DD-PBE0 on HSE06 geometries predicts that Os on Zr's site in monoclinic ZrO2 (P21/c) (charge +1, spin 3/2, about C1 symmetry, nucleus: Os with 6 O at 1.90 to 2.04 Å, part of the defect and with the most spin) (remark: transition-metal guests' couplings missed their lab check; much of the isotropic part may be the PAW potential's error; the PAW potential made test molecules' isotropic parts too large; the orbital term is left out, and may be large; the isotropic part lacks core polarization) has an isotropic part of the ¹⁸⁹Os hyperfine tensor of -316 MHz.